Computed values

At the PBE+D3(BJ) level, a sheet of Sn2GeSe6 shows an ionization potential (IP) of 5.87 eV. At the PET-MAD-S 1.6 (machine-learned potential) level, the (100) surface of HfO2 (space group Pca21) (5.2 Å film) shows a surface energy γ of 1.41 J/m2. At the PBEsol level, the neutral Sn vacancy (site 3 of 4) in Sn4Ge7Si (space group P3m1) (36-atom supercell, referenced to the pure elements) shows an energy of formation of 1.93 eV. According to r²SCAN+rVV10, a zinc blende BN(110) slab (thickness t = 3.8 Å) (remark: doubtful: it includes the strain energy of another functional's geometry) has a surface energy γ of 3.51 J/m2.